| crystal | system | functional | remark | XPS chemical shift of Zn 2p3/2 from the substrate component [eV] |
|---|---|---|---|---|
| hydroxylated (0001) surface of wurtzite ZnO with 5.6 bridging OH groups per nm² | surface Zn atom (bonded to 4 O; 1.3 Å below the adsorbate-free surface's top heavy atom; one of 2 alike) beside intact adsorbed CO2, adsorbed at an areal density of 0.92/nm² | PBEsol ΔSCF on r2SCAN+rVV10 geometries | the slab has an unscreened polarization field; the slab's own field lowers the top's lines by roughly 0.2 eV against the substrate's; a bond of the surface opens | 0.38 |